Computed values

| Compound | Space group | System | Method | Remark | Result |
|---|---|---|---|---|---|
| gas-phase silylation reaction InCl3 + SiH2Cl2 → In(SiHCl2)Cl2 + HCl | - | - | transition-state theory with Eckart tunneling on CCSD(T)//ωB97X-D3(BJ) | not checked against measurements; its basis overbinds saddles with such heavy atoms, so the barrier is probably too low | base-10 logarithm of the limiting high-pressure rate constant k∞ in cm³ molecule⁻¹ s⁻¹ at 100 °C -35.6; base-10 logarithm of the limiting high-pressure rate constant k∞ in cm³ molecule⁻¹ s⁻¹ at 200 °C -31.2; base-10 logarithm of the limiting high-pressure rate constant k∞ in cm³ molecule⁻¹ s⁻¹ at 300 °C -28.2; base-10 logarithm of the limiting high-pressure rate constant k∞ in cm³ molecule⁻¹ s⁻¹ at 400 °C -26.1 |
| gas-phase dissociative ionization e⁻ + Zr(MeCp)2 → Zr(MeCp) + MeCp⁺ + 2 e⁻ | - | - | B2GP-PLYP-D3(BJ)//ωB97X-D3(BJ) | not checked against measurements; a ground state's spin is unsure; an electronic state is unsure | thermodynamic energy threshold E_thr at 0 K 13.06 eV |
| bare Ru(0001) | - | reaction aniline → NHPh* + H* (by N-H scission), 1.01 nm² cell | r2SCAN+rVV10 | - | Bader charge of the reacting N atom at the transition state -1.12 e; Bader charge of the reacting H atom at the transition state 0.10 e |
| SiOCN glass (H atomic fraction 11%, model stoichiometry Si40O40N18C10H14) | - | reaction Si-N + NH3 → Si-NH2 + H-N of one molecule with one Si-N bond, single site picked for low TS energy, d(Si–N) = 1.8 Å, attacked Si coordination 1 O + 2 N + 1 C, leaving N coordination 3 Si, ∠Si–N–Si = 111° and 131° from that bond | r2SCAN+rVV10 | this method missed its lab check on reaction energies; the glass is a bond-switching model | Gibbs free energy of reaction at 25 °C with each gas at 1 bar -0.03 eV; Gibbs free energy of reaction at 400 °C with each gas at 1 bar 0.61 eV; Gibbs free energy of reaction at 900 °C with each gas at 1 bar 1.43 eV |
| Co | P63/mmc | cleavage through a sheet of Zr on Co sites in the (0001) plane, 4.78 Zr per nm² or 1 per 4 primitive cells of the plane, neutral cell, cut between atomic planes 1.98 Å apart | PBEsol | not checked against measurements | change in rigid work of separation per Zr atom relative to the pure crystal -0.46 eV; theoretical cohesive strength for rigid-block separation 32.4 GPa; relative change in cohesive strength (peak traction) vs. the pure crystal -10.9 % |
| zinc-blende AlP | F-43m | Cu on Al's site, charge -2, no free-carrier scattering, 1e20 defects/cm³ | PBEsol (partly with r2SCAN force constants) + T-matrix and Boltzmann transport | the same calculation in r2SCAN missed its lab check on dopants that give free carriers; the defect's scattering is probably a little low | average phonon-defect scattering rate at 1 THz 0.15 ns⁻¹; average phonon-defect scattering rate at 1.5 THz 1.2 ns⁻¹; average phonon-defect scattering rate at 2 THz 9.5 ns⁻¹; average phonon-defect scattering rate at 3 THz 120 ns⁻¹; average phonon-defect scattering rate at 4 THz 68 ns⁻¹; average phonon-defect scattering rate at 6 THz 64 ns⁻¹ |
| amorphous Si3N4 with 4.3 NH2 and 4.3 NH per nm² | - | reaction Mo(MeCp)(CO)2(NO) → Mo(MeCp)(CO)(NO)* + CO (Mo(MeCp)(CO)2(NO) = dicarbonyl(methylcyclopentadienyl)(nitrosyl)molybdenum) at a full inhibitor layer of acetic acid (bound by AcOH + NH2* → C2H3O2* + NH3; 4.3 per nm²), 1.16 nm² cell, gas at 10 Pa | transition-state theory on optB88-vdW//r2SCAN+rVV10 | not checked against measurements; an unconfirmed saddle; its edge-sharing tetrahedra may be unusually reactive; one patch of a glass that a learned potential made; the slab has a lower form; with estimated vibrations | common logarithm of the net per-site reaction rate in s⁻¹ at 150 °C, competition from other reactions ignored -21.6; common logarithm of the net per-site reaction rate in s⁻¹ at 250 °C, competition from other reactions ignored -17.8; common logarithm of the net per-site reaction rate in s⁻¹ at 350 °C, competition from other reactions ignored -15.2 |
| Cl on O's site in amorphous Ga-Zn oxide (Ga:Zn = 1:5) | - | mean over sites | r2SCAN | a learned potential made the glass; not checked against measurements; some of its traps are shallow in r2SCAN, and may ionise in a larger cell | E_CBM - E(1+/1-) -0.42 eV |
| diamond cubic Si | Fd-3m, cubic | F_i, in the most stable geometry along its diffusion pathway | r2SCAN | this method missed its lab check | Ω_rel for q = -1 with EF at the valence-band maximum 5.7 Å³; relaxation volume (charge state -1, electron reservoir at the CBM) 8.6 Å³ |
| amorphous HfO2 with 6.7 OH per nm² | - | reaction O-H* + MoCl5 → O-MoCl4* + HCl, 1.19 nm² cell | optB88-vdW//r2SCAN+rVV10 | not checked against measurements; one patch of a glass that a learned potential made | energy of the separated products relative to the separated reactants, with surface annealing -2.00 eV |
| methyl-functionalized amorphous SiO2 (model of SiOCH) with 2.8 Si-CH3/nm² and 1.4 OH/nm² | - | reaction O-H* + Si(nPr)Cl3 → O-Si(nPr)Cl2* + HCl (Si(nPr)Cl3 = trichloro(propyl)silane), 1.45 nm² periodic slab model | r2SCAN+rVV10 | one patch of a glass that a learned potential made; the slab may have a lower form | length of the new Si-O bond in the product 1.62 Å |
| antipolar orthorhombic (Pbca) ZrO2 with Ca on 3.12% of the cation sites and compensating vacancies on 1.56% of the O sites | - | clamped to the polar phase's (001) plane at -2% biaxial strain, in its own lowest orientation, one quasi-random Zr31CaO63 cell | r2SCAN | not checked against measurements | ΔE vs. polar Pca21 film -38.3 meV per formula unit |
| AlSb | F-43m, cubic | intrinsic stacking fault on (111), εzz = +3% (z ∥ plane normal), enthalpy at the corresponding fixed σzz | LDA on r2SCAN geometries | - | fault-induced potential step ΔV (electron potential energy), crossing towards the cation face 0.003 eV |
| H⁻ + SiH2(SH)⁺ ion-pair channel of gas-phase SiH3(SH) under electron impact | - | - | PBE0-D3(BJ)//ωB97X-D3(BJ) | not checked against measurements | thermodynamic energy threshold E_thr at 0 K 10.43 eV |
| perovskite CaTiO3 with 1 La for Ca and 1 Al for Ti in 8 formula units | - | one quasi-random cell, stress-free, space group P1, pseudocubic axes a ≤ b ≤ c | PBEsol | not checked against measurements | lattice parameter a 3.801 Å; b lattice parameter 3.804 Å; c 3.811 Å; V/Z 55.10 Å³; mean octahedron–anion–octahedron bond angle 155.6 deg; maximum lattice angle deviation from 90° 0.7 deg |
| amorphous Al2O3 with 7.2 OH per nm² | - | reaction MoCl5 → MoCl4* + Cl* at a full inhibitor layer of butylsilane (bound by SiH3(nBu) + H* → SiC4H11* + H2; 2.7 per nm²), less one molecule per cell,, 1.11 nm² cell, gas at 10 Pa | transition-state theory on rev-vdW-DF2//r2SCAN+rVV10 | not checked against measurements; from a constrained structure, not a true saddle; one patch of a glass that a learned potential made; the constraint may raise the top; the slab has a lower form; with estimated vibrations | log10[k(400 °C)/s⁻¹] for the adsorbed precursor state reacting 8.7 |
| clean Cu(111) | - | reaction benzotriazole → C6H5N3* (with its ring open), 0.88 nm² periodic slab, gas held at 10 Pa | transition-state theory on optB88-vdW//r2SCAN+rVV10 | r2SCAN+rVV10 missed its lab check on sticking probabilities; the product can fall back, so it assumes a further step that takes 1 s; with estimated vibrations | common logarithm of the net per-site reaction rate in s⁻¹ at 150 °C, competition from other reactions ignored -8.0; common logarithm of the net per-site reaction rate in s⁻¹ at 250 °C, competition from other reactions ignored -9.1; common logarithm of the net per-site reaction rate in s⁻¹ at 350 °C, competition from other reactions ignored -9.8; common logarithm of the net per-site reaction rate in s⁻¹ at 450 °C, competition from other reactions ignored -10.3 |
| single Al vacancy at the Al-terminated RuAl(111) surface (CsCl type) | - | unreconstructed surface, lowest-energy termination | RPBE | not checked against measurements; this ideal face wouldn't be stable in equilibrium; uses lower magnetic states in which it wasn't relaxed | effective formation energy with chemical potentials set by the stoichiometric bulk crystal at 300 °C 0.31 eV |
| gas-phase reaction SbCl2(NiPr2) → SbCl2 + NiPr2 | - | - | ωB97M(2)//PBE0-D3(BJ) | not checked against measurements | bond dissociation enthalpy, ΔH_298 243.9 kJ mol⁻¹ |
| pristine am-InGaZnO4 surface | - | surface Ga atom (bonded to 4 O, and to N of the adsorbate; 2.0 Å below the adsorbate-free surface's top heavy atom) beside intact adsorbed Hf(NMe2)4, 0.86 nm⁻² coverage | r2SCAN ΔSCF on r2SCAN+rVV10 geometries | its lab check passed, but had no case like this; one small patch, and a learned potential made the glass; partly dissociated, with a bond stretched by over 18%; its calibration, in a metal, may not carry over | Ga 2p3/2 BE (vs. E_vac of the adsorbate-free surface, one-point calibration to experiment) 1123.05 eV |
| atomic H adsorbed on TiN(111), with a full layer of O in the places of the next N, and H on one O in three | - | adsorbate density 1.08 nm^-2 | RPBE | not checked against measurements; an idealized termination; at best metastable, as a reacted form is lower in r2SCAN+rVV10 | ΔE_ads (negative means binding) -1.70 eV; adsorption energy relative to ½ H2 0.59 eV |
| substrate-free Hf0.5Zr0.5O2 film 8 cation layers thick, cut parallel to the (-101) plane of the monoclinic P21/c crystal | - | alternately stacked Hf and Zr planes, 1 × (3 O removed, 2 N put in their place) per side per 35 Å² cell | r2SCAN+rVV10 | not checked against measurements | layer-averaged bond length for cation layer 1 (layer 1 outermost, both faces averaged) 2.046 Å; layer-averaged bond length for cation layer 2 (layer 1 outermost, both faces averaged) 2.147 Å; layer-averaged bond length for cation layer 3 (layer 1 outermost, both faces averaged) 2.163 Å; layer-averaged bond length for cation layer 4 (layer 1 outermost, both faces averaged) 2.138 Å |
| bare cubic TaN(100), distorted | - | H2 adsorbed, 1.54 nm² periodic slab model | RPBE//r2SCAN+rVV10 | not checked against measurements; a structure isn't fully relaxed; its electronic state is in doubt; the ideal slab's distortion is peculiar to this cell | non-dissociative adsorption energy (negative if bound) 0.14 eV |
| Zn–Ag pair (neutral atoms, isolated) | - | lowest-energy spin-unrestricted solution found | scalar-relativistic r2SCAN | - | ⟨S²⟩ at 0.7 Å 0.76; ⟨S²⟩ at 0.8 Å 0.76; ⟨S²⟩ at 0.9 Å 3.76; ⟨S²⟩ at 1 Å 3.76; ⟨S²⟩ at 1.1 Å 0.79; ⟨S²⟩ at 1.2 Å 0.76 |
| the gas-phase dissociative ionization e⁻ + SiMe(NHMe) → SiMe + NHMe⁺ (rearranged) + 2 e⁻ | - | - | PBE0-D3(BJ)//ωB97X-D3(BJ) | not checked against measurements | thermodynamic energy threshold E_thr at 0 K 10.25 eV |
| anatase-type TiO2 with a clean exposed (101) plane | - | ordered monolayer of the carboxylic acid C3H6O2 (R-COOH → RCOO* + H*, R = ethyl, H* on a surface anion), 5.17 molecules/nm², 2 per cell | rev-vdW-DF2 | not checked against measurements; protons moved, so the layer isn't quite the equation's product | reaction energy per molecule relative to the uncoated surface and gas-phase molecules (negative = favorable) -1.33 eV; grafting energy per unit area from the vapour onto the ungrafted surface (negative = favourable) -6.9 eV/nm² |
| O vacancy near the amorphous Al2O3/β-Ga2O3(-201) interface | - | 0.7 Å into the amorphous Al2O3 from interface 2, at a site bonded to 2 Al + 2 Ga, Fermi level at the VBM of β-Ga2O3, against O2 molecules | r2SCAN | one site in one model; a lower structure may be missing; not checked against measurements | E_f (q = +2) -0.04 eV |
| the reaction SiH2F* → SiHF* + H* on Mo/Si-terminated tetragonal MoSi2(110) | - | - | rev-vdW-DF2 | - | Si-H separation at the saddle point for the dissociating bond 2.69 Å; magnitude of the TS imaginary frequency with the slab atoms held fixed 63 cm⁻¹; net Bader charge of the adsorbate at the transition state -0.45 e; E_ZPE(TS) − E_ZPE(IS) -0.07 eV |
| cleavage of the YCl3–AsH3 bond in gas-phase YCl3(AsH3) | - | - | PBE0-D3(BJ)//ωB97X-D3(BJ) | not checked against measurements | bond dissociation energy (BDE) at 0 K 0.76 eV |
| amorphous InGaZnO_x (In/Ga/Zn molar ratio 1/1/4) | - | Zn atom (bonded to 4 O; 3.42 Å from the defect) at an O vacancy holding one H (charge +1; as H on metal; the missing O was bonded to 1 Ga and 2 Zn; nearest metals Ga at 1.7 Å, Zn at 1.9 Å, Zn at 2.9 Å, Ga at 3.4 Å and Zn at 3.4 Å) | LAK on r2SCAN geometries | such values missed their lab check; a learned potential made the glass | ⁶⁷Zn quadrupole coupling C_Q (eQV_zz/h) -18.5 MHz |
| HfO2/SiO2 on Si0.75Ge0.25(001) strained to Si | - | O atom (bonded to 2 Si at 1.65 to 1.66 Å with an angle of 148°; 1.7 Å from the defect's centre; 0.1 Å into the Si0.75Ge0.25 from the Si0.75Ge0.25/SiO2 interface at the channel's upper face) at a Si dangling bond (backed by one Ge, one O and one Si) (charge 0; spin moment 1 μB; 0.6 Å into the Si0.75Ge0.25 from the Si0.75Ge0.25/SiO2 interface at the channel's upper face) in a stack | PBEsol ΔSCF on HSE06 geometries | atoms' shifts narrowly missed their lab check; one small model of the interface; the alloy is an ordered stand-in; includes this model's interface dipole | initial-state part of the O 1s shift (relative to the mean line inside the amorphous SiO2 on the channel's upper face without the defect) 0.07 eV; final-state (screening) part of the O 1s shift (relative to the mean line inside the amorphous SiO2 on the channel's upper face without the defect) -1.21 eV |
| loss of one H atom from adsorbed CH2CHC to the Co/Si-terminated CoSi(100) surface, leaving CHCHC* and H* | - | - | harmonic transition-state theory on r2SCAN+rVV10//rev-vdW-DF2 | the same calculation in rev-vdW-DF2 missed its lab check on barriers; the saddle is mainly another motion than the bond's breaking; the slab's lower magnetic state isn't used | log10(k1/s⁻¹), forward step, T = 200 °C 5.5; log10(k1/s⁻¹), forward step, T = 300 °C 6.9; log10(k1/s⁻¹), forward step, T = 400 °C 7.8; log10 of the reverse rate coefficient in s⁻¹ per surface site at 300 °C, for unit coverages of the reacting species 7.9 |